DFT results

formula; symmetry; case; method; result; experiment
W2S3Se; P3m1; -0.5% biaxial strain in the (0001) plane; PBE+D3(BJ); "softest optical mode frequency at q = 0 (negative if unstable) 28.89 1/cm; one-third of the trace of the high-frequency dielectric tensor 12.05; long-wavelength refractive index n∞ averaged over polarisation directions 3.471"; -
La2YAlO6; P-6m2; -; MACE-MPA-0 (machine-learned potential); softest optical mode frequency at q = 0 (negative if unstable) -187.1 1/cm; -
Cd4Hg2SSe5; P3m1; -; PET-OMAD-S (machine-learned potential); softest optical mode frequency at q = 0 (negative if unstable) 17.93 1/cm; -
HfTa2NbC4; Pmm2; -; PET-OMAD-S (machine-learned potential); softest optical mode frequency at q = 0 (negative if unstable) 91.91 1/cm; -
hexagonal-diamond germanium; P63/mmc; +2.4% shear, axes [11-20] and [0001]; PET-MAD-S 1.6 (machine-learned potential); softest optical mode frequency at q = 0 (negative if unstable) 61.57 1/cm; -
WSSe; R3m; +0.75% biaxial strain in the (0001) plane; SevenNet-l3i5+D3(BJ) (machine-learned potential); softest optical mode frequency at q = 0 (negative if unstable) 162.8 1/cm; -
Hf2NbO6; P-3m1; -; MACE-MPA-0 (machine-learned potential); softest optical mode frequency at q = 0 (negative if unstable) 89.08 1/cm; -
Mg2CdZnSe4; P4mm; -; PBEsol; softest optical mode frequency at q = 0 (negative if unstable) -61.67 1/cm; -
GaAlNP; R3m; -; WC; softest optical mode frequency at q = 0 (negative if unstable) 116.8 1/cm; -
YScN2; P4/mmm; -; PBE; softest optical mode frequency at q = 0 (negative if unstable) -162.1 1/cm; -
ScSbSe2Te; -; sheet, +2% biaxial strain in its plane; MACE-MPA-0 (machine-learned potential); softest optical mode frequency at q = 0 (negative if unstable) 51.36 1/cm; -
anatase-type zirconium dioxide; I41/amd; biaxial ε∥ = -3%, (110) plane; LDA; "softest optical mode frequency at q = 0 (negative if unstable) 80.91 1/cm; one-third of the trace of the high-frequency dielectric tensor 4.498; long-wavelength refractive index n∞ averaged over polarisation directions 2.121"; unstrained ZrO2 (phase not stated): electronic permittivity 4.8 (refractive index squared), refractive index 2.1 (at 633 nm)
KCuCl2; P4/mmm; -; SevenNet-l3i5 (machine-learned potential); softest optical mode frequency at q = 0 (negative if unstable) -159.0 1/cm; -
CsRbSbTlCl6; F-43m; -; rev-vdW-DF2; softest optical mode frequency at q = 0 (negative if unstable) -52.17 1/cm; -
tungsten disulfide; -; two-dimensional crystal, in-plane strain: +2%, biaxial; revPBE; softest optical mode frequency at q = 0 (negative if unstable) 277.6 1/cm; -
KBaF3; Pm-3m; -; PBEsol; "softest optical mode frequency at q = 0 (negative if unstable) -168.3 1/cm; one-third of the trace of the high-frequency dielectric tensor 2.410; long-wavelength refractive index n∞ averaged over polarisation directions 1.552; ne − no 0.000"; -
ordered HgSe0.5Te0.5; P3m1; uniaxial strain ∥ [11-20]: +3%; SevenNet-0 (machine-learned potential); softest optical mode frequency at q = 0 (negative if unstable) 16.05 1/cm; -
Cu2SnSiO6; R3; -; MACE-MPA-0 (machine-learned potential); softest optical mode frequency at q = 0 (negative if unstable) 66.64 1/cm; -
Sc2GaAlO6; R3; -; SevenNet-0+D3(BJ) (machine-learned potential); softest optical mode frequency at q = 0 (negative if unstable) 184.9 1/cm; -
TiCo2Hg; Fm-3m; -; r2SCAN; softest optical mode frequency at q = 0 (negative if unstable) 194.6 1/cm; -
B2 cobalt aluminide; Pm-3m; biaxial ε∥ = -0.5%, (001) plane; LDA; softest optical mode frequency at q = 0 (negative if unstable) 350.1 1/cm; -
Pb2MgS2Se; P-3m1; -; PBEsol; softest optical mode frequency at q = 0 (negative if unstable) 50.55 1/cm; -
ordered HgS0.5Te0.5; P3m1; -; MACE-MPA-0 (machine-learned potential); softest optical mode frequency at q = 0 (negative if unstable) 25.95 1/cm; -
Sr6N2BiAs; Fm-3m; keeping the Sr6N2BiSb lattice; PBE; softest optical mode frequency at q = 0 (negative if unstable) -30.23 1/cm; -